Computed values

We ran HSE on Mn_Se defect in a free-standing 2H-WSe2 monolayer and found that its most stable charge state for EF at midgap is 0.00 e, its most positive stable charge state is 1 e and its most negative stable charge state is -1 e. When the reaction AlH3Br* → AlH2Br* + H* on Al-terminated Al3Ti(110) is calculated with optB88-vdW//rev-vdW-DF2 (remark: the same calculation in rev-vdW-DF2 missed its lab check), the energy barrier for the surface reaction from the adsorbed initial state is 0.11 eV. We ran HSE06 ΔSCF on r2SCAN+rVV10 geometries on an O atom (in C5H13O2Si; bonded to C and Si; accepting an H bond from O; one of 2 alike) of the adsorbed product of the step O-H* + Si(nPr)(OMe)3 → O-Si(nPr)(OMe)2* + MeOH on OH-terminated amorphous SiO2 (4.1 OH nm⁻²) (adsorption density 0.69 nm⁻²) (remark: not checked against measurements; one small patch, and a learned potential made the glass; the surface is metastable, as it has a lower form; the product may have lower forms) and found that its core-level O 1s binding-energy shift (relative to O bonded to C and Si in gaseous Si(nPr)(OMe)3) is 0.73 eV. When the process WO(NH2)2(g) + e⁻ → W(NH2)2(g) + O⁺(g) + 2e⁻ is calculated with CCSD(T)//ωB97X-D3(BJ) (remark: not checked against measurements; a large triples correction; a ground state's spin is unsure), the thermochemical reaction threshold ΔE(0 K) is 21.60 eV. When a shorted thin-film capacitor of wurtzite-structured Al0.67Sc0.33N(0001) with Al-terminated IrAl(001) as top and bottom electrodes (8 cation planes thick, ordered alloy with zigzag chains of the rarer cation, CsCl-type IrAl strained to fit the film, abrupt single-domain model, at the interface that the polarization points away from) is calculated with r2SCAN+rVV10 (remark: not checked against measurements; the electrode is strained by up to 5.7%), the 2D density of Al_film–Al_electrode contact pairs is 4.8 per nm², the smallest d(Al–Al) between film and electrode is 2.82 Å and the mean interfacial contact distance d(Al–Al) between film and electrode is 2.84 Å. When Si is calculated with r²SCAN, the lattice parameter a is 5.440 Å. When it is measured, a = 5.43 Å (298 K). We ran a mean-field microkinetic model on r2SCAN+rVV10//rev-vdW-DF2 (worse than guessing on published processes) on the NiAl film grown by thermal ALD from successive Ni(CH2CHCH2)2, AlCl3 and H2 exposures, in that order, on Al/Ni-terminated NiAl(110) (doses: 10 Pa for 2 s then 100 Pa for 10 s then 100 Pa for 10 s, with 5 s purges) (remark: this model missed its lab check; growth from the precursor alone may be false; the model has no sink for the precursor's carbon, so any that stays limits growth; no growth of NiAl, with solid C favoured; that may be false, as this functional puts deposition too far uphill; not yet steady) and found that its net Al loading per cycle at T = 100 °C is 0.00 atoms/nm² and its net Ni loading per cycle at T = 100 °C is 0.033 atoms/nm². When a freestanding (011)-oriented Hf0.5Zr0.5O2 thin film 8 cation layers thick, cut from the ferroelectric orthorhombic Pca2_1 phase (Ps along c, interleaved Hf and Zr atomic layers, each surface carrying 1 H2O and the positive one donating 1 H⁺ to the negative one, counts per 37 Å² cell) is calculated with r2SCAN+rVV10 (remark: not checked against measurements), the polar displacement at the film centre normalised to bulk, projected on the bulk polarisation direction is 106 %, the absolute in-plane polar displacement of the cations with respect to the anions at mid-film is 0.216 Å and the out-of-plane cation displacement relative to the anions at the slab centre (towards the positive face) is 0.219 Å. When the reaction Ru(cymene)(chd)(g) + (CH3)3CNH2(g) → Ru(s) + C6H6(g) + 13/2 C2H4(g) + HCN(g) (chd: 1,3-cyclohexadiene, cymene: p-cymene) is calculated with CCSD(T) with measured sublimation enthalpies, the ΔH_298K for the reaction is 5.74 eV. We ran r2SCAN with a full core hole on an O atom (neighbours Zn at 1.96 Å (which has 4 O), Ga at 2.03 Å (5 O), In at 2.13 Å (5 O), In at 2.29 Å (6 O); 2.71 Å from the defect) at an O vacancy (charge +2; the missing O was bonded to 1 In, 1 Ga and 2 Zn; nearest metals Zn at 2.2 Å, Zn at 2.4 Å, In at 2.4 Å, Ga at 3.0 Å and In at 3.6 Å) in amorphous InGaZnO4 (convolved with a 1 eV broadening function, energies calibrated on the observed peak of ZnO) (remark: such values missed their lab check; a learned potential made the glass; includes a lasting rearrangement of the glass) and found that its onset energy of the oxygen K-edge NEXAFS spectrum at the 0.25 Mb level is 531.28 eV, its absorption-weighted mean photon energy ⟨E⟩ at the O K edge from 528 to 548 eV is 538.65 eV, its X-ray absorption peak energy Ep (O K edge, 1st of 3 peaks) is 534.1 eV, its O K-edge absorption peak energy (2nd of 3 peaks) is 538.4 eV and its energy of the 3rd of 3 absorption maxima at the oxygen K edge is 541.9 eV. When the gas-phase oxidative addition Ir(EtCp) + CH3OH → IrH(CH3O)(EtCp) is calculated with transition-state theory with Eckart tunneling on ωB97M-V//ωB97X-D3(BJ) (remark: this method missed its lab check on rates; needs a change of spin, so may be far slower; overstated, as the saddle lies below the reactants; may be far slower at low pressure; strong spin-orbit coupling is left out), the log₁₀ reaction probability per collision (100 °C, singlet surface, high-pressure limit) is 0.0, the log₁₀ reaction probability per collision (200 °C, singlet surface, high-pressure limit) is -0.2, the log₁₀ reaction probability per collision (300 °C, singlet surface, high-pressure limit) is -0.8 and the log₁₀ reaction probability per collision (400 °C, singlet surface, high-pressure limit) is -1.6. We ran GGA-PBEsol on perovskite SrTiO3 with 1 Mg for Ti and 1 W for Ti in 4 formula units (lowest arrangement found, stress-free, space group P-1) (remark: not checked against measurements) and found that its lowest non-acoustic phonon frequency at the gamma point (20-atom cell, LO-TO splitting omitted) is 34 cm^-1 and its ω_max(Γ) (optical modes, 20-atom cell, no LO-TO splitting) is 852 cm^-1. When SrZrO3 with the perovskite structure (film orientation: (110), biaxial strain: 0%, space group: P-1, axes: pseudocubic with a ≤ b, single domain, fixed strain, 0 K) is calculated with r2SCAN+rVV10 with PBEsol's Born charges and ε∞ (remark: not checked against measurements), the lowest principal static k-value is 31.6, the middle eigenvalue of the static dielectric tensor is 35.4 and the largest principal zero-frequency dielectric constant is 36.4. We ran PBE0-D3(BJ)//ωB97X-D3(BJ) on gaseous MoCl3(NEtMe) (name: trichloro(ethylmethylamido)molybdenum) (remark: not checked against measurements) and found that its VIE is 7.79 eV, its AIE is 7.38 eV, its EA_v is 1.26 eV, its adiabatic electron affinity Eea is 2.03 eV and its anion VDE is 2.96 eV. We ran optB86b-vdW on r2SCAN geometries on silver impurity atoms dissolved in Ti2N (P4_2/mnm, No. 136) (chemical potentials bounded by the elemental phases or spontaneous vacancy formation, competing compounds not considered) (remark: the same calculation in r2SCAN missed its lab check; this route is in doubt) and found that its activation energy for Ti-vacancy-mediated diffusion at equilibrium under Ti-rich conditions, referenced to the most stable site is 5.57 eV and its equilibrium activation energy Q for diffusion via Ti vacancies in the N-rich limit, measured from its lowest-energy site is 3.39 eV. We ran PBEsol + non-self-consistent spin-orbit coupling on rescaled r2SCAN geometries on a free-standing 4 nm thick (111) film of Ir (Fm-3m) (18 atomic layers, 300 K, current along [10-1]) (remark: not checked against measurements; a lower magnetic state may have been missed) and found that its G_ball/W (ΔEF = -0.2 eV) is 85.6 G₀/nm, its G_ball/W (ΔEF = -0.1 eV) is 85.8 G₀/nm, its G_ball/W (ΔEF = +0.1 eV) is 84.5 G₀/nm and its G_ball/W (ΔEF = +0.2 eV) is 86.6 G₀/nm.